Task: estimate the r²SCAN result for the (-112) surface of (NH4)4KMgZn6In2F21 in P1.
Answer: γ_surf 0.4 J/m²

Task: estimate the r²SCAN result for the (130) facet of ordered TiGe₁.₅Si₀.₅ in C222₁, #20.
Answer: γ_surf 1.4 J/m²